Computed values

We ran DFT-r2SCAN on Ba4Ta25O40 in P2/m and found that its ΔEf is -2.72 eV/atom. When Ag2HgGeSe2S2 in C2 is calculated with r2SCAN+rVV10, the ΔEf is -0.25 eV/atom. We ran DFT-r2SCAN on Y6Al2O in Fm-3m and found that its ΔEf is -0.86 eV/atom. When Mn6FeRh in P4/mmm is calculated with DFT-r2SCAN, the ΔEf is -0.14 eV/atom. We ran optB86b-vdW on BaNiS2 in P4/nmm and found that its ΔEf is -1.33 eV/atom. When RuAsP in P2/m is calculated with r2SCAN+rVV10, the ΔEf is -0.54 eV/atom. When Ca4MnSe5 in I-4 is calculated with r2SCAN+rVV10, the ΔEf is -1.75 eV/atom. We ran DFT-r2SCAN on MnGaAl in Amm2 and found that its ΔEf is -0.17 eV/atom. We ran DFT-r2SCAN on La5Pd2Al3 in Cmcm and found that its ΔEf is -0.59 eV/atom. When GdPt3Si in P4mm is calculated with r2SCAN+rVV10, the ΔEf is -1.13 eV/atom. We ran DFT-r2SCAN on MnPd2 in Pnma and found that its ΔEf is -0.46 eV/atom. When B2 LaMg in Pm-3m is calculated with DFT-r2SCAN, the ΔEf is -0.13 eV/atom. Measurements on it find a formation enthalpy of -0.124 eV/atom (298 K).